Computed values

formula, symmetry, system, theory, remark, electron band mass [mₑ]
orthorhombic CsCu₂I₃, #63, -, revTPSS, -, 0.27
cubic PbHfO₃, -, -, LAK, -, 0.30
spinel Y2CdS4, Fd-3m, at 1 GPa, r2SCAN+D3(BJ)-ATM, -, 0.26
monoclinic ZnSnF₆, #6, "(100)-plane biaxial strain: +2%, cell clamped out of plane", PBE+D3(BJ), -, 0.48
InCl3, R-3c, -, revTPSS, -, 0.44
Sn2BiNbO6, Amm2, -, r2SCAN+rVV10, doubtful, 1.40
Sn5ZnO6, Cm, -, DFT (PBEsol), -, 0.62
trigonal W₄S₃Se₅, #156, biaxially strained by -2% in the (0001) plane, PBE+D3(BJ), -, 0.44
Sc6BN7, C2/m, -, r2SCAN+rVV10, -, 0.29
hexagonal HgZnSe₂, #186, -, TASK, -, 0.08
ceria (CeO2), Fm-3m, +2% biaxial strain in the (111) plane, MS2, doubtful, 3.50
Al3InN4, I4/mmm, +1.2% uniaxial strain along [001], DFT (PBEsol), "doubtful: differences from other cells or methods may come from unequal k-meshes, smearings or other settings", 0.34
orthorhombic Ga₂Al₃P₄As, #44, -, r2SCAN meta-GGA, doubtful, 0.37
monoclinic PbGe₃Si₂N₈, #6, -3.6% [010] uniaxial strain, GLLB-SC, -, 0.37
orthorhombic TiWO₅, #31, "(001)-plane biaxial strain: +1.6%, cell clamped out of plane", DFT (PBE), -, 0.94
Sr3Hf2SnO9, P4/mmm, at 2.5 GPa, DFT (PBE), -, 0.42
K2S3, Cmc21, -, r2SCAN meta-GGA, -, 0.60
trigonal ScAl₂BN₄, #156, constrained to the GaAl₂BN₄ lattice, DFT-LDA, -, 0.74
orthorhombic KLiTa₂O₆, #65, -, DFT (PBEsol), -, 0.39
cubic perovskite NaTaO₃, -, P = 4 GPa, r2SCAN+D3(BJ)-ATM+SOC, -, 0.41
CsRbClI, P4mm, "-3.6% biaxial strain in the (001) plane, other dimensions held", r2SCAN meta-GGA, -, 0.38
tetragonal Zn₄SnSiO₈, #82, constrained to the Zn₄GeSiO₈ lattice, r2SCAN meta-GGA, -, 0.30
trigonal InGa₂N₃, #156, applied [112̄0]–[0001] shear of +2.25%, DFT (PBEsol), doubtful: the gap is so narrow that the bands may be inverted, 0.08
PbHgSe₂, -, "2D sheet, -1.5% equibiaxial in-plane strain", WC, -, 0.07